Simulation summary

Li₂Pd in P6/mmm, no. 191 by r2SCAN + spin-orbit coupling (remark: not checked against measurements; the phonons aren't converged; the lattice has imaginary phonons at 295 K in one or more functionals) => ρ₀λ product along a (constant mean free path approximation) 20.4 ×10⁻¹⁶ Ω m², ρ₀λ product along c (constant mean free path approximation) 7.33 ×10⁻¹⁶ Ω m², directionally averaged resistivity–mean free path product, constant-λ approximation 12.8 ×10⁻¹⁶ Ω m²
trinickel silicide in Pm3̄m, no. 221, nickel–silicon divacancy by RPBE (remark: not checked against measurements; uses lower magnetic states in which it wasn't relaxed) => pairing energy for Si vacancy and Ni vacancy (positive if bound) 0.03 eV
gaseous SiHFCl, name: chlorofluorosilyl radical by ωB97X-D3(BJ) => internuclear separation R(Si–H) 1.488 Å, internuclear separation R(Si–F) 1.600 Å, internuclear separation R(Si–Cl) 2.043 Å, θ(Cl–Si–F) 108 degrees, θ(Cl–Si–H) 108 degrees, θ(F–Si–H) 107 degrees
baddeleyite-type hafnium dioxide, F_{O}-F_{O} complex, charge -1, spin 1/2, on the O site with 3 Hf at a mean 2.08 Å and the O site with 3 Hf at a mean 2.08 Å, about C1 symmetry, nucleus: F with 3 Hf at 2.23 to 2.33 Å, 1 F at 2.28 Å and 2 O at 2.53 to 2.54 Å, part of the defect, 2.23 Å from the atom with the most spin by r2SCAN on HSE06 geometries => spin density integrated over the atom's Voronoi cell 0.017 electrons